Computed values

## HfSnS3Te [Cm], neutral S vacancy (site 6 of 6), 24-atom cell, from the pure elements
rev-vdW-DF2 results
remark: doubtful: it includes the strain energy of another functional's geometry
defect formation energy: 4.46 eV

## La2Ir3PdAl4 [P-4m2]
OFR2 results
DOS within ~0.4 eV of E$_F$: 0.642 states/eV per atom

## Cu2GeO3 [Cc], (010) surface, 10.6 Å film
r²SCAN+D3(BJ) results
calculated band gap: 0.60 eV

## trigonal Pt1 Te2 [#164], Be atom occupying a Pt lattice site (Be$_\text{Pt}$), on 1 of 9 sublattice sites
TASK results
DOS within ~0.4 eV of E$_F$: 0.297 states/eV per atom

## hexagonal In2 Mg6 Zn1 [#189]
r²SCAN results
DOS within ~0.2 eV of E$_F$: 0.416 states/eV per atom

## monoclinic Cd3 Cl3 P1 [#6], Li atom occupying a Cd lattice site (Li$_\text{Cd}$) (site 2 of 3), on 1 of 12 sublattice sites
HSE06 results
remark: doubtful: the run may have ended in a false, metastable or unconverged electronic or spin state
calculated largest spacing between adjacent energy levels near the Fermi level: 1.655 eV
net spin magnetization integrated over the cell: 0.000 μB
largest local spin magnetic moment μ$_{spin}$: 0.000 μB
expt.: undoped Cd3 Cl3 P1 (phase not stated): optical gap 2.7 eV (UV-visible absorption)

## tetragonal ordered Cd$_{0.5}$Hg$_{0.5}$Se [#122], neutral missing Cd atom (v$_\text{Cd}$), 32-atom supercell, elemental reference states
vdW-DF results
remark: doubtful: it includes the strain energy of another functional's geometry
defect formation energy: 2.12 eV

## monoclinic Nb2 S3 Se2 Sn2 Te3 [#8]
r²SCAN+rVV10 results
enthalpy of formation: -0.58 eV/atom

## trigonal As3 Ga1 In3 P1(11$\bar{2}$0) slab [#156], 8.4-Å-thick slab
PBEsol+D3(BJ) results
electron affinity: 3.84 eV

## rhombohedral Pb1 Sn1 Te2(11$\bar{2}$0) slab [#160], 8.8-Å-thick slab
GGA-PBEsol results
specific surface energy: 0.31 J m⁻²

## hexagonal Ca3 Ga3 Ge2 Rh1 [#189]
GGA-PBEsol results
compression modulus: 71 GPa

## tetragonal Co1 Ni1 P2 Sr1(100) slab [#119], 7.6-Å-thick slab
HSEsol results
remark: doubtful
work function φ: 3.99 eV

## cubic Al3 B6 Co20 [#225], O atom occupying a B lattice site (O$_\text{B}$), on 1 of 6 sublattice sites
PBEsol+DMFT results
max. long-lived d moment (PM state): 0.861 μB
instantaneous d-shell moment (maximum over sites): 1.619 μB

## SnSeTe [Pnma], (001) surface, 8.8 Å film
GGA-PBEsol results
work function φ: 4.78 eV

## RuB2 [Pmmn], Be substituting for Ru, 1 in 8
GGA-PBEsol results
DOS within ~0.4 eV of E$_F$: 0.246 states/eV per atom

## monoclinic Ba2 Bi1 Nb1 O6(010) slab [#12], 12.0-Å-thick slab
r²SCAN results
specific surface energy: 0.55 J m⁻²